Simulation summary

1. CH4 adsorbed on Si(111), with one F on each top Si atom, coverage 0.87 per nm², intact: r2SCAN+rVV10 (remark: an idealized termination) shortest nonbonded H···F distance between adsorbate H and surface F 2.90 Å, largest adsorption-induced change in C-H bond length 0.001 Å